Rb₂Pt₃S₄ (rubidium platinum sulfide) (Fmmm), at T = 300 K | r2SCAN+rVV10 | cubic forces at classical thermal displacements percent of harmonic 20 | four phonon percent of heat carrying phonons scattering 17 | tunnelling percent of conductivity 4
TiNbC2 (P4/mmm) | r2SCAN meta-GGA | plasma energy 6.1 eV | root mean square Fermi speed 0.71 ×10⁶ m/s | coupling weighted logarithmic mean phonon energy 36 meV | coupling weighted root mean square phonon energy 48 meV | lambda times mean square phonon energy 1300 meV² | phonon energy below which half of lambda lies 33 meV